With DFT (PBEsol), we obtain for a neutral Pd vacancy in Pd3Tl2Se2 in R-3m (28-atom cell) a density of states within about 0.4 eV of the Fermi energy of 0.487 states/eV per atom. When BaZrO3 (Pm-3m) is measured, the band gap is 5.3 eV (cubic perovskite). With B1WC, we obtain for cubic perovskite BaZrO₃ a theoretical widest band gap in the vicinity of the Fermi level of 4.539 eV and a theoretical electronic gap between occupied and empty levels of 4.539 eV.